Ge2ZrTiO6 (space group Pm) by PBEsol (remark: doubtful) → me* 1.36 m_0
La4Au3Ga (space group Pmm2, #25) by r2SCAN → density of states within about 0.2 eV of the Fermi energy 0.864 states/eV per atom
Pd3Ni3GeSi5 (space group P4mm), -1.2% uniaxial strain along [110] by PBEsol → volume 12.8 Å3/atom
ordered Sn1.5Si1.5C4 (space group R3m, #160), at 6 GPa by GAM → calculated E_gap 0.00 eV
Ti2Si5C7 (space group R3m), -0.75% biaxial strain in the (0001) plane by r2SCAN → hole eff. mass (directional harmonic avg.) 0.851 m_0, strain energy per atom 2.009 meV per atom, direction-averaged in-plane stress σip (positive for tension) -3.788 GPa
CdSnAs2 (space group Cm) by MS-B86bl → density of states within about 0.2 eV of the Fermi energy 0.163 states/eV per atom, Fermi velocity averaged over the Fermi surface 3.552 10⁵ m/s
ordered HfSi0.5Ge0.5 (space group Pmmm, #47) by PBEsol → density of states within about 0.2 eV of the Fermi energy 0.444 states/eV per atom, Fermi velocity averaged over the Fermi surface 4.658 10⁵ m/s
Ba2Pd4AuBi3 (space group P-4m2, #115) by r2SCAN → density of states within about 0.2 eV of the Fermi energy 0.470 states/eV per atom
Ba3In2O6 (space group I4/mmm) by LAK → E_f -2.51 eV/atom
CsBe4As3 (space group P4/mmm, #123), on the lattice of CsBe4P3 by HSE06 → calculated minimum direct energy gap 1.256 eV
tetragonal AgInS2, -1.5% uniaxial strain along [110], other dimensions held by PBEsol → strain energy per atom 1.834 meV per atom, uniaxial stress (+ tensile, − compressive) -1.398 GPa
C5H8F4N2O (space group C2/c, #15), +1.5% biaxial strain in the (001) plane, other dimensions held by r²SCAN+D3(BJ) → calculated minimum direct energy gap 4.914 eV
W3GaC2 (space group P6_3/mmc, #194) by r2SCAN → elastic stiffness c33 376.0 GPa, elastic stiffness c44 120.7 GPa, Poisson's ratio νH in the Hill approximation 0.318, vL (polycrystal) 5.267 km/s, transverse sound velocity vt of the polycrystalline aggregate 2.722 km/s, elastic-constant Debye temperature TD 392.2 K
Cs4PtO4 (space group C2/m, #12), +1.5% biaxial strain in the (001) plane by PBEsol → density of states within about 0.2 eV of the Fermi energy 1.286 states/eV per atom, strain energy per atom 2.138 meV per atom, direction-averaged in-plane stress σip (positive for tension) 0.956 GPa
MnCoNi14 (space group Amm2, #38) by r2SCAN → lattice parameter along the a axis 8.096 Å, cell parameter along the b axis 4.944 Å, lattice parameter c 8.569 Å, ρ_calc 9.059 g/cm^3, mean nearest-neighbour distance 2.457 Å, shortest center-to-vertex distance in the Co coordination polyhedron 2.440 Å
Cs2K3AuO2Te (space group P-4m2), on the lattice of K3Rb2AuO2Te by PBEsol → me* 1.09 m_0